First-principles data

| Compound | System | Method | Remark | Interfacial N–Sr contact density (N in the film, Sr in the electrode) [per nm²] | d_min(N_film–Sr_electrode) [Å] | Average N–Sr contact length (N in the film, Sr in the electrode) [Å] | Interfacial Al–Sr contact density (Al in the film, Sr in the electrode) [per nm²] | d_min(Al_film–Sr_electrode) [Å] | Average Al–Sr contact length (Al in the film, Sr in the electrode) [Å] |
|---|---|---|---|---|---|---|---|---|---|
| w-AlN(0001) capacitor with SrO-terminated SrIrO3(001) electrodes under short-circuit boundary conditions | 8 cation planes thick, cubic perovskite SrIrO3 strained to fit the film, abrupt single-domain model, at the interface that the polarization points away from | r²SCAN+rVV10 | not checked against measurements; an electrode reconstructed | 16.0 | 2.60 | 2.80 | 17.3 | 2.97 | 3.32 |
| w-Al0.67Sc0.33N(0001) capacitor with SrO-terminated SrNbO3(001) electrodes under short-circuit boundary conditions | 8 cation planes thick, ordered alloy with zigzag chains of the rarer cation, cubic perovskite SrNbO3 strained to fit the film, abrupt single-domain model, at the interface that the polarization points toward | r²SCAN+rVV10 | not checked against measurements; an electrode reconstructed | 6.0 | 2.82 | 3.02 | 12.1 | 3.07 | 3.32 |